DFT results

r²SCAN predicts that SrP3 [C2/m] has a magnetic moment of 0.00 μ_B/atom.

r2SCAN+U predicts that monoclinic Mn3SiO8 [C2/m, #12] has a magnetic moment of 0.00 μ_B/atom.

r²SCAN predicts that Nb4Ge3 [P2/m] has a magnetic moment of 0.00 μ_B/atom.

r2SCAN+U predicts that Li2FeV(P2O7)2 [P1] (remark: the magnetic order is undecided) has a magnetic moment of 0.14 μ_B/atom.

r2SCAN+rVV10 gives tetragonal Cu3Mn4VTe8 [P-42m, #111] a magnetic moment of 0.00 μ_B/atom.

r2SCAN+rVV10 gives triclinic Ge3MoSe6 [P1, #1] a magnetic moment of 0.00 μ_B/atom.

r2SCAN+rVV10 gives triclinic Ag2CuSbO4 [P1, #1] (remark: the magnetic order is undecided) a magnetic moment of 0.13 μ_B/atom.

r²SCAN predicts that orthorhombic Ca3ScAlSb4 [Pnma, #62] has a magnetic moment of 0.00 μ_B/atom.

r2SCAN+U gives monoclinic Ni2ScNbO6 [P2_1, #4] a magnetic moment of 0.00 μ_B/atom.

r2SCANh predicts that orthorhombic W2O5I2 [Fmm2, #42] has a magnetic moment of 0.00 μ_B/atom.

r2SCAN+rVV10 predicts that rhombohedral PbF [R-3m, #166] has a magnetic moment of 0.14 μ_B/atom.

r²SCAN predicts that Mn5ZnN2 [Cmmm] has a magnetic moment of 0.00 μ_B/atom.